First-principles data

Dy2Fe14Al3 in R3m, (11-23) surface by r²SCAN → γ_surf 1.95 J m⁻²
monoclinic strontium aluminate(101) in P2_1/m by r²SCAN → γ_surf 1.10 J m⁻²
La3YO6 in R-3, (12-32) surface by r²SCAN → γ_surf 1.08 J m⁻²
rhombohedral Zn5Se4S(11-20) in R3m by r2SCAN+rVV10 → γ_surf 0.56 J m⁻²
orthorhombic Sr7In3N2(151) in Cmmm by GGA-PBEsol → γ_surf 0.64 J m⁻²
orthorhombic Sc3RuSi3(001) in Pnma by r²SCAN → γ_surf 1.48 J m⁻²
tetragonal BiOS(112) in I4/mmm by r2SCAN+rVV10 → γ_surf 0.65 J m⁻²
γ-indium(III) selenide(0001) by r²SCAN (remark: may be polar) → γ_surf 0.34 J m⁻²
monoclinic Cu2SiS3(021) by r2SCAN+rVV10 (remark: may be polar) → γ_surf 0.70 J m⁻²
K2NiO2 in I4/mmm, (211) surface by r2SCAN+U → γ_surf 0.33 J m⁻²
hexagonal zirconium monotelluride(21-31) in P-6m2 by r²SCAN → γ_surf 0.95 J m⁻²
Mg6Ge2Si in Immm, (001) surface by r²SCAN → γ_surf 0.88 J m⁻²